First-principles data

[PBEsol ΔSCF on r2SCAN+rVV10 geometries] amorphous Al2O3 with 7.2 F per nm², F atom (bonded to B, and to Al of the surface; one of 2 alike) of intact adsorbed BF3, coverage 0.90 per nm² (remark: not checked against measurements; one small patch, and a learned potential made the glass; the surface is metastable, as it has a lower form; a bond of the surface opens): F 1s core-level shift (CLS) from the line of F bound to B in gas-phase BF3 = -1.39 eV